DFT results

compound	symmetry	case	theory	remark	result
cubic Hf<sub>4</sub>O	Pm-3m	-	optB88-vdW	-	density of electronic states g(E) within roughly 0.4 eV on either side of the Fermi level 0.751 states/eV per atom
orthorhombic Sn<sub>2</sub>SeSC<sub>2</sub>N<sub>2</sub>F<sub>2</sub>	Pmn2<sub>1</sub>	-	r2SCAN+rVV10	-	formation energy from the elements -0.6 eV atom⁻¹
tetragonal CuNiRu<sub>2</sub> (110) surface	P4/mmm	7.2 Å slab	vdW-DF3-opt2	doubtful: it includes the strain energy of another functional's geometry	surface energy 2.8 J/m²
rhombohedral LuCa<sub>2</sub>SbO<sub>6</sub> (11-20) surface	R-3	11.4 Å slab	PBEsol	-	E<sub>vac</sub> − E<sub>VBM</sub> 5.7 eV